Simulation summary

copper iridium oxide Cu2IrO5 [Cmmm, no. 65] by DFT (r2SCAN) → volume 12.7 Å3/atom
tantalum osmium carbide TaOsC [P4/nmm, no. 129], (110)-oriented surface by DFT (r2SCAN) → E_surf 1.89 J m-2
strontium scandium oxide Sr4ScO5 [I4/m, no. 87] by DFT (r2SCAN) → calculated density 4.32 g cm⁻³, energy above the convex hull of competing phases 52 meV per atom, cohesive energy E_c 5.55 eV/atom, total density of states (TDOS) at E_F 0.08 per eV per atom
hafnium tungsten nitride Hf3WN6 [P2_1/c, no. 14], non-spin-polarized by DFT (r2SCAN) → volume 10.6 Å3/atom
magnesium indium zirconium nitride MgInZrN3 [Pmma, no. 51] by DFT (r2SCAN) → net magnetization 0.00 μB/atom
LiFeMoO4Cl [P21/m] by hybrid DFT (HSE06) → net magnetization 0.00 μB/atom
strontium cadmium aluminum fluoride SrCdAlF7 [P2_1/c, no. 14] by DFT (r2SCAN) → volume 12.8 Å3/atom
cadmium telluride(230) surface [Pbca, no. 61] by DFT (r2SCAN) → E_surf 0.24 J m-2